{"compound": "cubic Cu", "space_group": "Fm-3m, No. 225", "system": "In_Cu–Pt_Cu defect pair, supercell, N_sites = 108", "method": "PBEsol on rescaled r2SCAN geometries", "remark": "not checked against measurements; only an order of magnitude, with no vibrational entropy", "common logarithm of the equilibrium pair formation constant at 100 °C (pairs over the product of unbound solutes, each normalised per host atom, at infinite dilution)": 1.9, "common logarithm of the equilibrium pair formation constant at 400 °C (pairs over the product of unbound solutes, each normalised per host atom, at infinite dilution)": 1.8}